Calculated properties

Within DFT-HSE06, Be_Ga in ZnInGaO4 (R3m, no. 160) is found to have a distance between Be and its nearest neighbor O in the +1 charge state of 1.62 Å, an off-center distance of the Be dopant, charge state +1 of 0.39 Å, a distance between Be and its nearest neighbor O in the 0 charge state of 1.61 Å, an off-center distance of the Be dopant, charge state 0 of 0.41 Å, a distance between Be and its nearest neighbor O in the -1 charge state of 1.62 Å and an off-center distance of the Be dopant, charge state -1 of 0.38 Å.